DFT results

When GaSeBr<sub>7</sub> (space group Pc, no. 7) ([100] axis strained uniaxially by -1%) is calculated with HSE06+D3(BJ), the calculated band gap is 3.14 eV. We ran DFT (LDA) on C<sub>52</sub>H<sub>46</sub>O<sub>4</sub> (space group P-1, no. 2) (at 3 GPa) and found that its calculated smallest direct gap is 1.847 eV.